## 3C-carborundum (space group F-43m, #216), Cd-for-Si substitution (Cd(Si)), charge +1, 3 unpaired electrons, no free-carrier scattering, 1e20 defects/cm³
HSE06 (partly with r²SCAN force constants) + T-matrix and Boltzmann transport results
remark: the same calculation in r2SCAN missed its lab check on dopants that give free carriers; the defect's scattering is probably a little low; leaves out scattering by the defect's spin or reorientation; from a small supercell, whose images affect the defect strongly
mean phonon-defect scattering rate (2 THz): 1.6 ns⁻¹
mean phonon-defect scattering rate (3 THz): 35 ns⁻¹
mean phonon-defect scattering rate (4 THz): 640 ns⁻¹
mean phonon-defect scattering rate (6 THz): 53 ns⁻¹
mean phonon-defect scattering rate (8 THz): 89 ns⁻¹
mean phonon-defect scattering rate (12 THz): 100 ns⁻¹